DFT results

Within DFT-PBEsol, Ru4Al3B2 in P4/mmm (r2SCAN structure) is found to have a mean Fermi velocity vF of 4.72 ×10⁵ m/s.
Within r²SCAN with spin–orbit coupling + Boltzmann transport with a constant relaxation time, RhLaGe2 in Cmcm, #63 (relaxed using the r2SCAN functional, c the shortest axis and b the longest) (remark: the same calculation in r2SCAN missed its lab check on Hall coefficients for a constant mean free path; a component's sign depends on the scattering that is assumed; so anisotropic that a polycrystal's value can lie far from the mean) is found to have a weak-field ordinary Hall coefficient at 295 K with the magnetic field along the a axis of 3.93 ×10⁻¹⁰ m³/C, a low-field Hall coefficient R0 for H ∥ b at T = 295 K of 0.155 ×10⁻¹⁰ m³/C, a 295 K low-field ordinary Hall coefficient (B along c, electrons negative, holes positive) of 1.92 ×10⁻¹⁰ m³/C and a direction-averaged initial slope dρ_H/dB of the ordinary Hall resistivity at 295 K (negative if electron-like) of 2.00 ×10⁻¹⁰ m³/C.
Fluorine incorporated on the oxygen sublattice (F_O) in rutile GeO2 in P42/mnm, #136 (charge +1, atom: O with 3 Ge at 1.86 to 1.95 Å and 1 F at 2.40 Å, 2.4 Å from the defect) was studied in r²SCAN ΔSCF (remark: such values missed their lab check), where its EB(O 1s) − EB(O 1s, perfect crystal) equals 0.70 eV, its initial-state component of the oxygen 1s XPS chemical shift, referenced to the defect-free host equals 0.70 eV and its final-state contribution to the O 1s core-level shift relative to the perfect crystal equals 0.00 eV.
Within optB88-vdW//rev-vdW-DF2, the elementary step *Si(CH3)3(OC(CH3)(CHC(CH3)(O))) → *Si(CH3)2(OC(CH3)(CHC(CH3)(O))) + *CH3 over Mo(110) (remark: not checked against measurements) is found to have a reaction energy relative to isolated adsorbed species, without coadsorbate interactions of -0.54 eV.
Within DFT-r2SCAN, a Ga atom (bonded to 4 O; 3.41 Å from the defect) at an O vacancy (charge +2; the missing O was bonded to 1 In, 1 Ga and 1 Zn; nearest metals In at 2.4 Å, Zn at 2.5 Å, Ga at 3.0 Å, Ga at 3.4 Å and Zn at 3.8 Å) in amorphous InGaZnO4 of low density (4.75 g/cm³) (remark: such values missed their lab check; a learned potential made the glass; includes a lasting rearrangement of the glass) is found to have a ⁷¹Ga quadrupolar coupling constant C_Q of 27.9 MHz and a quadrupolar asymmetry of 0.34.
Within PBE0-D3(BJ)//ωB97X-D3(BJ), H + ScCl3 → HCl + ScCl2 (abstraction, gas phase) (remark: the same calculation in ωB97M-V missed its lab check on transition metals' reaction enthalpies) is found to have a ΔH_rxn at 298 K of 75.3 kJ mol⁻¹.
Within optB88-vdW//rev-vdW-DF2, the reaction Ni(CH2CHCH2)(Cp)* + H* → Ni(CH2CHCH2)* + CpH* on Ni-terminated δ-Ni2Si(100) (axes b < a < c) (remark: this method puts whole depositions too far uphill) is found to have a reaction energy relative to isolated adsorbed species, without coadsorbate interactions of -0.51 eV.
The reaction HF(g) → HF(surface, split or whole) on rearranged, initially bare monoclinic HfO2(001) surface at an adsorbed HF coverage of 11.4 nm⁻² (surface area of 1.05 nm² per cell) was studied in HSE06//r²SCAN+rVV10 (remark: not checked against measurements; a rebuilt layer, which a real surface needn't reach), where its coverage-averaged reaction energy, 0 → this coverage equals -1.49 eV and its interval-averaged reaction energy (coverage from 8.5/nm² to the current coverage) equals -0.94 eV.
Within binary-encounter-Bethe (BEB) theory on Hartree-Fock orbitals with an ωB97M-V threshold, gaseous WCl5(AsH3) (name: (arsine)pentachlorotungsten) (remark: not checked against measurements; its ionization threshold is unsure; Hartree-Fock's electronic state may differ from DFT's) is found to have a total electron ionization (EI) cross-section maximum of 23.6 Å² and an electron kinetic energy at the ionisation cross-section peak (E_peak) of 70 eV.
Within LC-ωPBE-D3(BJ)/SMD//B3LYP-D4, Si(SiH3)2(OH)-SiH3 + H2O (F⁻-assisted aqueous Si–Si cleavage, Si cluster model) (adduct-free direct pathway, 1 M etchant, 3 added explicit waters) (remark: this method missed its lab check) is found to have a free energy of the pre-reaction complex with respect to the isolated reactants at 25 °C of 18.3 kJ mol⁻¹, a G(TS1) − G(separated reactants) for Si–O formation, Si–Si cleavage and H transfer at 25 °C of 102.0 kJ mol⁻¹, a relative free energy of the post-cleavage intermediate carrying a new group on its center (25 °C, sum of isolated reactants set to zero) of 86.0 kJ mol⁻¹, a G_rel of the 2nd TS (H transfer, 25 °C, reference: reactants at infinite separation) of 88.2 kJ mol⁻¹ and a relative free energy of the product complex (PC) at 25 °C, with the sum of the isolated reactants set to zero of -55.5 kJ mol⁻¹.
An O atom (bonded to 3 Al at 1.75 to 2.14 Å; 3.6 Å from the defect's centre; 1.2 Å into the amorphous Al2O3 from the interface) at interstitial H (charge -1; 0.5 Å into the amorphous Al2O3 from the interface) in a stack of amorphous Al2O3 on an amorphous SiO2 substrate was studied in PBEsol ΔSCF on HSE06 geometries (remark: atoms' shifts narrowly missed their lab check; one small model of the interface; includes a wider rearrangement of the stack), where its O 1s CLS vs. the same atom with the defect absent equals 0.41 eV, its initial-state contribution to the O 1s core-level shift relative to the same atom without the defect equals 0.42 eV and its final-state component of the O 1s CLS vs. the same atom in the defect-free cell equals -0.01 eV.
Within HSE06 + Boltzmann transport with a constant relaxation time, SnLuLi in P63mc, #186 (relaxed using the r2SCAN functional) (remark: the same calculation in r2SCAN missed its lab check on Hall coefficients for a constant mean free path; this method found a gap on its coarse mesh, which may be false; a component's sign depends on the scattering that is assumed) is found to have a weak-field ordinary Hall coefficient at 295 K with the magnetic field along the a axis of 8.64 ×10⁻¹⁰ m³/C, a 295 K low-field ordinary Hall coefficient (B along c, electrons negative, holes positive) of 18.3 ×10⁻¹⁰ m³/C and a direction-averaged initial slope dρ_H/dB of the ordinary Hall resistivity at 295 K (negative if electron-like) of 11.9 ×10⁻¹⁰ m³/C.